Simulation summary

In3Ga5P2Sb6 (space group Pmm2), S substituting for P (next to 2 Ga and 2 In), 1 in 4 | PET-OMAD-S (machine-learned potential) | energy of substitution -0.4 eV
C1 F2 Y2 (112̄0) surface (space group #164), 9.1 Å thin film | HSE03+SOC | ionization potential 3.1 eV